Calculations on the (112̄0) facet of AlCu intermetallic [P6̄m2] (9.8 Å film) with DFT (PBEsol) yield a workfunction of 4.1 eV.
With r2SCAN meta-GGA, we obtain for the (111) facet of L12 TiNi₃ [Pm3̄m] (4.1 Å film) a workfunction of 4.7 eV.
With DFT (PBEsol), we obtain for a (001) film of W (about 14 Å thick, with Au for the outermost W) a workfunction of 5.1 eV.
With DFT (PBEsol), we obtain for the (001) surface of Co2Si [Pnma] (10.5 Å film) a workfunction of 4.7 eV.
Calculations on the (100) facet of platinum palladium silicide (PtPdSi) [C2/m] (9.8 Å film) with r2SCAN meta-GGA yield a workfunction of 4.7 eV.
Calculations on the (112̄0) facet of copper zinc sulfide (CuZnS₂) [P3m1] (3.8 Å film) with DFT (PBE) yield a workfunction of 5.8 eV.
With MS2, we obtain for I substituting for S in a sheet of Ge4SSe3 (1 in 4) a workfunction of 4.2 eV.
With revPBE+D3(BJ), we obtain for the (110) surface of zinc-blende GaBi [F-43m] (13.4 Å film) a workfunction of 3.9 eV.
Calculations on a film, in (111) orientation, of Rh (about 11 Å thick) with RPBE yield a workfunction of 5.0 eV.
With DFT (PBEsol), we obtain for the (100) facet of TiSi2-type TiGe₂ (5.0 Å film) a workfunction of 4.0 eV.
Calculations on the (001) facet of anti-rutile Ti₂N (9.1 Å film) with WC yield a workfunction of 3.2 eV.
With DFT-LDA, we obtain for the (100) facet of titanium silicide (TiSi) [Cmmm] (5.4 Å film) a workfunction of 4.2 eV.
Calculations on the (11-20) surface of TaNbC2 [P-6m2] (7.3 Å film) with DFT (PBE) yield a workfunction of 4.1 eV.
Calculations on the (110) facet of HfOs intermetallic [Pm3̄m] (11.4 Å film) with DFT (PBE) yield a workfunction of 4.5 eV.
Calculations on the (101̄1) facet of Li₃Ga₂ intermetallic [R3̄m] (10.9 Å film) with DFT-LDA yield a workfunction of 3.2 eV.
Calculations on the (100) facet of niobium arsenide (NbAs) [I4₁md] (6.9 Å film) with DFT (PBEsol) yield a workfunction of 4.6 eV.